Computed values

Formula & Space group & Case & Method & Remark & Activation energy of diffusion with equilibrium vacancies (Ni-rich) [eV] & Activation energy of diffusion with equilibrium vacancies (Si-rich) [eV] \\
\hline
Ni3Si & Pm-3m & Cu migration by the vacancy mechanism, on Ni's site, paired with a vacancy of Ni, rich limits set by the pure elements or spontaneous vacancies, ignoring other compounds & optB86b-vdW on r²SCAN geometries & the same calculation in r2SCAN missed its lab check; an upper bound; diffusion in real samples may be far faster & 2.47 & 1.87 \\